compound & case & method & remark & initial-state ΔBE(O 1s) vs. the O mean in the defect-free film [eV] & initial-state contribution to the O 1s binding energy shift, referenced to the same atom with no defect present [eV] \\
\hline
am-InGaZnO$_{4}$ & O atom (bonded to 1 In, 1 Ga and 1 Zn; 2.82 Å from the defect) at interstitial H (charge -1; as a hydroxyl; nearest metals Zn at 2.4 Å, Ga at 2.5 Å, Ga at 2.5 Å, In at 2.7 Å and Zn at 3.2 Å) & r2SCAN & not checked against measurements; a learned potential made the glass; metals trap two of the electrons, and in HSE06 such forms are almost never as stable as charge +1; includes a lasting rearrangement of the glass; without the cell's charged background, about 0.2 eV higher per unit of positive charge; with the core hole its sign may differ & -0.04 & -0.02 \\